First-principles data

Within harmonic transition-state theory on r2SCAN+rVV10//rev-vdW-DF2, the dissociation of adsorbed Hf(NH₂)Br₃ into adsorbed Hf(NH)Br₃ and H on the Hf/N-terminated HfN(100) surface (remark: the same calculation in rev-vdW-DF2 missed its lab check on barriers) is found to have a log10 of the forward rate constant in s⁻¹ (200 °C) of -0.1, a log10 of the forward rate constant in s⁻¹ (300 °C) of 2.2, a log10 of the forward rate constant in s⁻¹ (400 °C) of 3.9 and a log10 of the backward rate constant in s⁻¹ (300 °C, per site at unit coverages) of -3.9.
Bi_Mo in 2H-MoSe₂ in P6₃/mmc, hexagonal was studied in HSE06 (remark: not converged with the cell's size; this method missed its lab check on levels), where its zero phonon line (electron capture at charge 0) equals 0.92 eV, its relaxation energy (electron capture at charge 0) equals 0.03 eV, its emission peak if radiative (electron capture at charge 0) equals 0.89 eV and its emission width at 300 K (electron capture at charge 0) equals 0.09 eV.
the aqueous cleavage of the Si-H bond of Si-H on the dimer of a nine-atom cage cut from Si(100) and capped with H (a cluster model of silicon) by F⁻ with NH4⁺ (1 M pre-complexed etchant, +3 explicit H2O, associative route) was studied in ωB97M-V/C-PCM//B3LYP-D4 (remark: this method missed its lab check; the change with temperature is unreliable), where its log10 of the Eyring rate per bond in s⁻¹ (80 °C, 1 mol/L of preassociated etchant) equals -6.5.
The reaction BH3(g) → BH2* + H* (dissociative adsorption) at the two atoms of one dimer (bare Si and bare Si) on otherwise H-covered cubic SiC(001)-2×1 (3C polytype) (lateral cell area of 1.52 nm²) was studied in transition-state theory on r2SCAN+rVV10 (remark: this method missed its lab check on barriers), where its log10 of the rate constant of crossing the barrier in s⁻¹ (from the adsorbed state, 1100 °C) equals 11.9, its log10 of the rate constant of crossing the barrier in s⁻¹ (from the adsorbed state, 1350 °C) equals 12.0 and its log10 of the rate constant of crossing the barrier in s⁻¹ (from the adsorbed state, 1600 °C) equals 12.1.
Si-N bond breaking by H2O (H₃PO₄-assisted, aqueous, Si3N4 cluster model Si(NH₂)₃-NHSiH₃) (associative pathway, 3 additional explicit waters, etchant concentration 1 mol/L) was studied in r2SCAN-D4/SMD//B3LYP-D4 (remark: this method missed its lab check; the change with temperature is unreliable; probably overstates the barrier, as another protonated group would leave first; a lower path may exist; ωB97M-V's Si-N barriers are far below those from measured etch rates), where its log10 of the Eyring rate per bond in s⁻¹ (80 °C, 1 mol/L of etchant) equals 7.7 and its log10 of the Eyring rate per bond in s⁻¹ (160 °C, 1 mol/L of etchant) equals 8.9.
The band of the Al-O stretch of OH bonded to Al (one mode per cell) at the reacting site after the step Al-O-H* + HfCl4 → Al-O-HfCl3* + HCl (earlier: AlMe3 monomer binds at O-H and loses Me as CH4, then H2O replaces the grafted group's Me with OH, releasing CH4 (twice)) on (101) surface of α-cristobalite SiO₂ with 4.9 Q³ silanols/nm² (A_cell = 1.6 nm²) was studied in PBEsol (remark: not checked against measurements; the product may have lower forms; less sure, as it couples to atoms that were held; rough, from few k-points), where its infrared intensity (per cell, summed over both in-plane directions) equals 52 km/mol.
An O atom (bonded to 1 Ga and 2 Zn; 2.87 Å from the defect) at an O vacancy (charge +2; the missing O was bonded to 4 Zn; nearest metals Zn at 2.1 Å, Zn at 2.4 Å, Zn at 2.6 Å, Zn at 3.0 Å and Ga at 3.2 Å) in amorphous Ga-Zn oxide (Ga:Zn = 1:5) was studied in r2SCAN (remark: not checked against measurements; a learned potential made the glass; includes a lasting rearrangement of the glass; without the cell's charged background, about 0.2 eV higher per unit of positive charge; with the core hole its sign may differ), where its initial-state O 1s binding-energy shift (relative to its element's mean in the defect-free film) equals -0.04 eV and its initial-state O 1s binding-energy shift (relative to the same atom without the defect) equals 0.06 eV.
Si on Ga's site near the interface of Si3N4 on the polar faces of GaN (1.5 Å into the GaN from interface 2, the N face, (000-1), of GaN against Si3N4, at a site bonded to 4 N) was studied in TASK (remark: one site in one model; shallow levels aren't counted), where its stable charge across the gap of GaN equals 1 e.
Within HSE06, Pb on Mg's site in MgO in Fm-3m (charge +1, spin 1/2, about Oh symmetry, nucleus: O with 5 Mg at 2.02 to 2.16 Å and 1 Pb at 2.24 Å, 2.24 Å from the atom with the most spin, mean of 6 alike) is found to have a principal ¹⁷O hyperfine value (smallest in size) of -58.0 MHz, a principal ¹⁷O hyperfine value (middle in size) of -58.0 MHz, a principal ¹⁷O hyperfine value (largest in size) of -114 MHz and a core-polarization part of the isotropic ¹⁷O hyperfine coupling of 14.4 MHz.
Zr on Sc's site next to a vacancy of Sc in cubic Sc2O3 in Ia-3 (charge -2, on the Sc site with 6 O at 2.12 Å and the Sc site with 6 O at 2.08 to 2.16 Å, atom: O with 3 Sc at 1.97 to 2.08 Å, 2.4 Å from the defect) was studied in HSE06 ΔSCF on r2SCAN geometries (remark: such values missed their lab check), where its core-level O 1s binding-energy shift (relative to the perfect crystal) equals -1.28 eV.
Within r2SCAN, an O atom (bonded to 2 In and 2 Zn; 2.90 Å from the defect) at an O vacancy holding one H (charge +1; as H on metal; the missing O was bonded to 4 Zn; nearest metals Zn at 1.9 Å, Zn at 2.0 Å, Zn at 2.0 Å, Zn at 2.6 Å and In at 3.0 Å) in amorphous InZnO_x (In/Zn = 1/5) (remark: such values missed their lab check; a learned potential made the glass; the sign means little, as η is near 1) is found to have a quadrupole coupling C_Q of ¹⁷O of 2.13 MHz and a field-gradient asymmetry η of 0.97.
the elementary step RhCl(CO)₂* → Rh(CO)₂* + Cl* on RhAl(110) (Al/Rh termination, C₂H₅ precoverage 4.0 nm⁻²) (lateral cell area: 1.01 nm²) was studied in harmonic transition-state theory on r2SCAN+rVV10//rev-vdW-DF2 (remark: the same calculation in rev-vdW-DF2 missed its lab check on clean surfaces' barriers; may be too fast, as any rise to the separated fragments isn't counted), where its log10 of the forward rate constant in s⁻¹ (200 °C) equals 10.4, its log10 of the forward rate constant in s⁻¹ (300 °C) equals 10.8, its log10 of the forward rate constant in s⁻¹ (400 °C) equals 11.1 and its log10 of the reaction probability per collision from the gas (300 °C, if the layer doesn't block it) equals 0.0.
Within rev-vdW-DF2//r2SCAN+rVV10, the etch reaction GaF3(s) + N2H4(g) → GaF3(N2H4)(g) of GaF₃ (bulk) in R-3c (remark: only r2SCAN+rVV10 has a lab check's verdict) is found to have an overall reaction energy per atom removed of 0.63 eV.
Within HSE06, Tc on Zr's site in monoclinic ZrO2 in P21/c (charge +1, spin 1, about C1 symmetry, nucleus: O with 1 Tc at 2.13 Å, 3 Zr at 2.20 to 2.31 Å and 1 O at 2.42 Å, 2.13 Å from the atom with the most spin) is found to have a principal ¹⁷O hyperfine value (smallest in size) of -0.53 MHz, a principal ¹⁷O hyperfine value (middle in size) of -2.72 MHz, a principal ¹⁷O hyperfine value (largest in size) of 8.70 MHz and a core-polarization part of the isotropic ¹⁷O hyperfine coupling of -1.14 MHz.
Within harmonic transition-state theory on r2SCAN+rVV10//rev-vdW-DF2, the formation of CHOH* and O* from HCOOH* on the Rh(111) slab with Cp preadsorbed at a surface density of 1.3 nm⁻² (lateral cell area: 1.57 nm²) (remark: the same calculation in rev-vdW-DF2 missed its lab check on clean surfaces' barriers; the slab's lower magnetic state isn't used) is found to have a log10 of the forward rate constant in s⁻¹ (200 °C) of 2.1, a log10 of the forward rate constant in s⁻¹ (300 °C) of 3.8, a log10 of the forward rate constant in s⁻¹ (400 °C) of 5.0 and a log10 of the backward rate constant in s⁻¹ (300 °C, per site at unit coverages) of 5.0.
Within LAK on r2SCAN geometries, InSb (F-43m) with Si on 6.25% of the In sites (9.0×10²⁰ cm⁻³) (periodic array of neutral dopants, at the undoped r2SCAN+rVV10 lattice, no spin-orbit coupling) (remark: not checked against measurements) is found to have a dopant scattering potential for electrons (rms matrix element times cell volume, between states 0.96 Å⁻¹ apart and 0.72 eV from the band edge) of 84 eV Å³.